Computed values

Formula & Case & Theory & Remark & Result \\
\hline
bare Cu(111) surface & inhibitor layer of methanethiol (bound by MeSH → CH3S* + ½ H2), 1.48 nm² cell & rev-vdW-DF2//r2SCAN+rVV10 & r2SCAN+rVV10 missed its lab check on layers' densities and losses & ΔE$_{rxn}$ per added molecule, 0 → 0.7 nm⁻² -0.99 eV; ΔE$_{rxn}$ per added molecule, 0.7 → 1.3 nm⁻² -1.04 eV; ΔE$_{rxn}$ per added molecule, 1.3 → 2 nm⁻² -1.08 eV; ΔE$_{rxn}$ per added molecule, 2 → 2.7 nm⁻² -1.00 eV; ΔE$_{rxn}$ per added molecule, 2.7 → 3.4 nm⁻² -1.04 eV; ΔE$_{rxn}$ per added molecule, 3.4 → 4 nm⁻² -1.02 eV \\
OH-terminated amorphous HfO$_{2}$ (6.7 OH nm⁻²) & inhibitor layer of trichloro(propyl)silane (bound by Si(nPr)Cl3 + H* → SiC3H7Cl2* + HCl), 1.19 nm² cell & ωB97M-V//r2SCAN+rVV10 & r2SCAN+rVV10 missed its lab check on layers' densities and losses; one patch of a glass that a learned potential made & ΔE$_{rxn}$ per added molecule, 0 → 0.8 nm⁻² -1.11 eV; ΔE$_{rxn}$ per added molecule, 0.8 → 1.7 nm⁻² -0.96 eV; ΔE$_{rxn}$ per added molecule, 1.7 → 2.5 nm⁻² -0.67 eV; ΔE$_{rxn}$ per added molecule, 2.5 → 3.3 nm⁻² -0.25 eV \\
unmodified Cu$_{2}$O (111) surface & ordered monolayer of the thiol C12H23F3S (R-SH → RS* + H*, R = 12,12,12-trifluorododecyl, H* on a surface anion) & rev-vdW-DF2 & not checked against measurements; a non-stoichiometric surface may be more stable; a small difference, which magnifies errors; at one density or more, includes a rearrangement of the surface & ΔE per added molecule (2.15 → 3.23 molecules/nm², ΔE < 0 favorable) -2.1 eV \\
clean TiO$_{2}$ anatase (101) & ordered monolayer of the sulfonic acid C6H6O3S (R-SO3H → RSO3* + H*, R = phenyl, H* on a surface anion) & rev-vdW-DF2 & not checked against measurements; a small difference, which magnifies errors & ΔE per added molecule (2.58 → 3.45 molecules/nm², ΔE < 0 favorable) -1.8 eV; ΔE per added molecule (3.45 → 5.17 molecules/nm², ΔE < 0 favorable) -0.4 eV \\
methyl-terminated amorphous SiO$_{2}$ with residual OH (2.8 Si-CH$_{3}$ and 1.4 OH per nm²), a model of SiOCH & inhibitor layer of butylphosphonic acid (bound by BuPO3H2 + OH* → PC4H10O3* + H2O), 1.45 nm² cell & ωB97M-V//r2SCAN+rVV10 & r2SCAN+rVV10 missed its lab check on layers' densities and losses; another form might fill its gaps; one patch of a glass that a learned potential made; the slab may have a lower form & ΔE$_{rxn}$ per added molecule, 0 → 0.7 nm⁻² -0.69 eV; ΔE$_{rxn}$ per added molecule, 0.7 → 1.4 nm⁻² 0.37 eV \\
bare TiN(100) & inhibitor layer of hexanethiol (bound by HexSH → C6H13S* + ½ H2), 1.78 nm² cell & optB88-vdW//r2SCAN+rVV10 & r2SCAN+rVV10 missed its lab check on layers' densities and losses; its electronic state is in doubt & ΔE$_{rxn}$ per added molecule, 5.6 → 6.2 nm⁻² 0.19 eV \\
(0001) face of ruthenium with atomic oxygen adsorbed in one of every four hcp hollows (2×2 periodicity) & inhibitor layer of aniline (bound by aniline → C6H6N* + ½ H2), 1.76 nm² cell & r2SCAN+rVV10 & this method missed its lab check on layers' densities and losses & ΔE$_{rxn}$ per added molecule, 0 → 0.6 nm⁻² -1.16 eV; ΔE$_{rxn}$ per added molecule, 0.6 → 1.1 nm⁻² -1.21 eV; ΔE$_{rxn}$ per added molecule, 1.1 → 1.7 nm⁻² -1.18 eV; ΔE$_{rxn}$ per added molecule, 1.7 → 2.3 nm⁻² -1.11 eV; ΔE$_{rxn}$ per added molecule, 2.3 → 2.8 nm⁻² -1.22 eV; ΔE$_{rxn}$ per added molecule, 2.8 → 3.4 nm⁻² -1.19 eV \\
amorphous Si3N4 with 4.3 NH2 and 4.3 NH per nm² & inhibitor layer of acetic acid (bound by AcOH + NH2* → C2H3O2* + NH3), 1.16 nm² cell & rev-vdW-DF2//r2SCAN+rVV10 & r2SCAN+rVV10 missed its lab check on layers' densities and losses; one patch of a glass that a learned potential made; the slab has a lower form & ΔE$_{rxn}$ per added molecule, 0 → 0.9 nm⁻² -0.68 eV; ΔE$_{rxn}$ per added molecule, 0.9 → 1.7 nm⁻² -0.52 eV; ΔE$_{rxn}$ per added molecule, 1.7 → 2.6 nm⁻² -0.45 eV; ΔE$_{rxn}$ per added molecule, 2.6 → 3.4 nm⁻² -0.46 eV; ΔE$_{rxn}$ per added molecule, 3.4 → 4.3 nm⁻² -0.35 eV \\
OH-terminated amorphous Al$_{2}$O$_{3}$ (7.2 OH nm⁻²) & inhibitor layer of butylamine (bound by BuNH2 + OH* → C4H10N* + H2O), 1.11 nm² cell & optB88-vdW//r2SCAN+rVV10 & r2SCAN+rVV10 missed its lab check on layers' densities and losses; one patch of a glass that a learned potential made; some protons have moved; the slab has a lower form & ΔE$_{rxn}$ per added molecule, 0 → 0.9 nm⁻² -0.12 eV; ΔE$_{rxn}$ per added molecule, 0.9 → 1.8 nm⁻² -0.44 eV; ΔE$_{rxn}$ per added molecule, 1.8 → 2.7 nm⁻² 0.13 eV \\
bare W(110) surface & inhibitor layer of methanesulfonic acid (bound by MeSO3H → CH3SO3* + ½ H2), 1.48 nm² cell & rev-vdW-DF2//r2SCAN+rVV10 & r2SCAN+rVV10 missed its lab check on layers' densities and losses & ΔE$_{rxn}$ per added molecule, 4 → 4.7 nm⁻² -2.08 eV; ΔE$_{rxn}$ per added molecule, 4.7 → 5.4 nm⁻² -1.61 eV; ΔE$_{rxn}$ per added molecule, 5.4 → 6.1 nm⁻² -0.38 eV; ΔE$_{rxn}$ per added molecule, 6.1 → 6.7 nm⁻² 1.64 eV \\
bare monoclinic WO3(001) & ordered monolayer of the thiol C6H5F9S (R-SH → RS* + H*, R = 1H,1H,2H,2H-perfluorohexyl, H* on a surface anion) & BEEF-vdW on rev-vdW-DF2 geometries & not checked against measurements; a small difference, which magnifies errors; at one density or more, protons moved, so the layer isn't quite the equation's product & ΔE per added molecule (1.84 → 3.69 molecules/nm², ΔE < 0 favorable) -1.2 eV \\
pristine Mo(110) & ordered monolayer of the phosphonic acid C11H25O3P (R-PO(OH)2 → RPO3H* + ½ H2, R = undecyl) & rev-vdW-DF2 & not checked against measurements; a small difference, which magnifies errors & ΔE per added molecule (3.58 → 4.09 molecules/nm², ΔE < 0 favorable) -4.6 eV; ΔE per added molecule (4.09 → 4.77 molecules/nm², ΔE < 0 favorable) -4.4 eV \\